Computed values

When tetragonal GaAlCo4Nb2 in P4/mmm, No. 123 (1:1 superlattice) is calculated with MACE-MPA-0 (machine-learned potential), the E_f is -0.36 eV per atom.
When tetragonal SnPtBaGe2 in I4mm, No. 107 is calculated with DFT-HSE06, the E_f is -0.69 eV per atom.
When orthorhombic ordered GeAs0.5P0.5 in Aem2, No. 39 (2:2 superlattice) is calculated with DFT-PBEsol, the E_f is 0.00 eV per atom.
We ran rev-vdW-DF2 on trigonal HfSeTe in P-3m1, No. 164 and found that its E_f is -1.08 eV per atom.
We ran DFT-HSE06 on orthorhombic Ir4CoFeMo2 in Pmmm, No. 47 (2:2 superlattice) and found that its E_f is 0.09 eV per atom.
We ran DFT-HSE06 on La4GePTe2 in Cmmm and found that its E_f is -1.60 eV per atom.
When PdSn in Pnma is calculated with MACE-MPA-0 (machine-learned potential), the E_f is -0.53 eV per atom.
We ran PET-OMat-S (machine-learned potential) on trigonal ZnAuPt2Sr2Ba2 in P3m1, No. 156 (4:4 superlattice) and found that its E_f is -0.60 eV per atom.
When hexagonal ZnAuPt2Ba4 in P-6m2, No. 187 is calculated with BLYP (remark: doubtful: it includes the strain energy of another functional's geometry), the E_f is -0.73 eV per atom.
We ran DFT-PBEsol on LaScZr2P4 in P21/m (2 + 2 superlattice) and found that its E_f is -1.47 eV per atom.
We ran DFT-PBEsol on trigonal RbCsBr2Cl4 in P-3m1, No. 164 (3:3 superlattice) and found that its E_f is -1.19 eV per atom.
When monoclinic V5Nb5Ta2 in P2/m, No. 10 (1:1 superlattice) is calculated with PET-OMat-S (machine-learned potential), the E_f is 0.08 eV per atom.
We ran DFT-HSE06 on orthorhombic BiInAu3Sb in Cmmm, No. 65 (1:1 superlattice) (remark: doubtful: it includes the strain energy of another functional's geometry) and found that its E_f is -0.02 eV per atom.
When Cr2B3 in Cmcm is calculated with optPBE-vdW (remark: doubtful: it includes the strain energy of another functional's geometry), the E_f is -0.38 eV per atom.
We ran PET-OMat-S (machine-learned potential) on CoRuCuAl2 in P4mm (1 + 1 superlattice) and found that its E_f is -0.35 eV per atom.
When LuBiO4 in C2/c is calculated with SevenNet-l3i5 (machine-learned potential), the E_f is -2.03 eV per atom.
When Zn2SiGeP2Sb2 in P1 (1 + 1 superlattice) is calculated with MS0 (remark: doubtful: it includes the strain energy of another functional's geometry), the E_f is -0.08 eV per atom.
We ran mBEEF on tetragonal AlCuSrN in P4/nmm, No. 129 (remark: doubtful: it includes the strain energy of another functional's geometry) and found that its E_f is -0.60 eV per atom.
We ran DFT-PBEsol on tetragonal Cu2Co8WTa in P-4m2, No. 115 (1:1 superlattice) and found that its E_f is -0.01 eV per atom.
We ran PET-MAD-S 1.6 (machine-learned potential) on NbVRu4Zn2 in P4/mmm (2 + 2 superlattice) and found that its E_f is -0.30 eV per atom.
When trigonal InScTe2 in P-3m1, No. 164 (3:3 superlattice) is calculated with DFT-r2SCAN, the E_f is -0.91 eV per atom.
We ran rev-vdW-DF2 on hexagonal PtTe in P63/mmc, No. 194 (remark: doubtful: it includes the strain energy of another functional's geometry) and found that its E_f is -0.05 eV per atom.
When tetragonal SnZnAsP in P-4, No. 81 (2:2 superlattice) is calculated with DFT-r2SCAN, the E_f is -0.26 eV per atom.
When orthorhombic SnInTi6 in Pmm2, No. 25 (1:1 superlattice) is calculated with DFT-r2SCAN, the E_f is -0.26 eV per atom.